Compound; Space group; Functional; Modulus of elasticity in shear [GPa]; Elastic modulus (E) [GPa]; Lateral contraction ratio ν; Theoretical density [g/cm³]; Bulk modulus [GPa]; Universal anisotropic index
PtSc6O12; R-3; DFT-r2SCAN; 47.7; 131; 0.37; 5.06; 170; 4.9